1. NaFeMo2O8 [C2/c]: r²SCAN+U C11 120 GPa, C12 36.5 GPa, C13 27.1 GPa, C22 59.3 GPa, C23 22.7 GPa, C33 47.6 GPa
2. Cs2MnO4 [Pnma]: r²SCAN+U C44 11.7 GPa, C55 12.8 GPa, C66 12.3 GPa
3. LaPt5Al2 [Immm]: r²SCAN C11 217 GPa, C12 136 GPa, C13 114 GPa, C22 311 GPa, C23 133 GPa, C33 225 GPa
4. Ca2Au2Zn3 [C2/m]: r²SCAN C46 -0.9 GPa
5. TaMo4Se10 [P1]: r²SCAN+rVV10 C11 181 GPa, C12 18.7 GPa, C13 43.3 GPa, C22 49.3 GPa, C23 24.6 GPa, C33 165 GPa
6. Y2AgAu [P4/mmm]: r²SCAN C11 123 GPa, C12 63.0 GPa, C13 63.1 GPa, C33 120 GPa, C44 34.6 GPa, C66 34.2 GPa
7. HfFeSi [Pnma]: r²SCAN C11 289 GPa, C12 141 GPa, C13 77.0 GPa, C22 238 GPa, C23 112 GPa, C33 302 GPa
8. Ti3Pd4As4 [Pm]: r²SCAN C11 170 GPa, C12 105 GPa, C13 96.2 GPa, C22 196 GPa, C23 123 GPa, C33 248 GPa
9. C20H32Cl9In3P4 [P1]: r²SCAN+rVV10 C24 0.2 GPa, C25 0.7 GPa, C26 0.1 GPa, C34 0.1 GPa, C35 0.7 GPa, C36 0.0 GPa
10. bcc Fe [Im-3m]: r²SCAN C11 225 GPa, C12 153 GPa, C44 99.6 GPa; vs measured: C11 226 GPa (α, 298 K), C12 141 GPa (α, bcc, single crystal, 298 K), C44 114 GPa (single crystal, 300 K)
11. In2VF6 [P2_1/c]: r²SCAN+U C46 -0.6 GPa
12. YNi3Zn9 [C2/m]: r²SCAN C46 -0.4 GPa
13. PdIn [P2_13]: r²SCAN C11 178 GPa, C12 97.1 GPa, C44 33.7 GPa
14. TiGe2F8 [C2/m]: r²SCAN+U+rVV10 (remark: elastically unstable) C46 6.6 GPa
15. Y2Ir2Al [C2/c]: r²SCAN C46 -0.7 GPa
16. YCoC2 [Cc]: r²SCAN C11 293 GPa, C12 117 GPa, C13 109 GPa, C22 287 GPa, C23 107 GPa, C33 415 GPa
17. Na2CdSnS4 [I-4]: r²SCAN+rVV10 C11 61.2 GPa, C12 29.1 GPa, C13 29.7 GPa, C33 23.2 GPa, C44 15.5 GPa, C66 2.4 GPa
18. K2PdF6 [P-3m1]: r²SCAN C11 66.1 GPa, C12 22.4 GPa, C13 18.9 GPa, C33 47.9 GPa, C44 11.9 GPa, C14 -3.7 GPa
19. Ba4Pt2CuZn [P-6m2]: r²SCAN+rVV10 C11 53.2 GPa, C12 27.3 GPa, C13 8.5 GPa, C33 26.9 GPa, C44 2.2 GPa
20. CsCuS6 [P-1]: r²SCAN+rVV10 C24 0.0 GPa, C25 -0.6 GPa, C26 -0.9 GPa, C34 1.0 GPa, C35 -1.4 GPa, C36 -1.0 GPa
21. Mg2CrTa2O8 [P-1]: r²SCAN+U C45 4.2 GPa, C46 3.0 GPa, C56 -1.2 GPa
22. Zr6BSb2 [P-62m]: r²SCAN C11 229 GPa, C12 80.6 GPa, C13 83.6 GPa, C33 186 GPa, C44 88.6 GPa
23. Cs(NH3)NH2 [Pnma]: r²SCAN C11 18.3 GPa, C12 10.2 GPa, C13 7.3 GPa, C22 28.4 GPa, C23 10.3 GPa, C33 28.2 GPa
24. Sr2BiMnS5 [Cmc21]: r²SCAN C44 11.2 GPa, C55 32.7 GPa, C66 24.6 GPa